First-principles data

Rb3Al2GaBi3H3 [#146], +2% uniaxial deformation along [1-100] | HSE06 | unit-cell edge length a 7.922 Å | c-axis lattice parameter 19.16 Å | mass per unit volume 4.900 g/cm³ | mean nearest-neighbor separation 2.215 Å | mean strain normal to the load axis -0.577 %
YAlO3 [#62], (001)-plane biaxial strain: -2.4% | r²SCAN | unit-cell edge length a 5.198 Å | cell parameter along the b axis 7.201 Å | c-axis lattice parameter 5.269 Å | mass per unit volume 5.520 g/cm³ | mean nearest-neighbor separation 1.951 Å | shortest bond length from Y to its first coordination sphere 2.253 Å; vs expt.: YAlO3 (perovskite, Pnma): a = 3.68 Å (pseudocubic one-formula cell, on the paper's own axes); unstrained YAlO3 (Pnma): density 5.37 g/cm³ (298 K, Ce-activated)